formula  space group  method  lowest q = 0 optical phonon frequency ν_opt (minus sign if imaginary) [cm^-1]
rhombohedral As3Ga5N2  R3m  PBEsol  44.53